DFT results

Q: What does rev-vdW-DF2 give for Pd2SnTe3Se3 (No. 156)?
A: The length of lattice vector a is 4.000 angstrom, the length of lattice vector c is 15.58 angstrom, the volumetric mass density is 7.316 g/cm3 and the average nearest-neighbor distance ⟨dNN⟩ is 2.719 angstrom.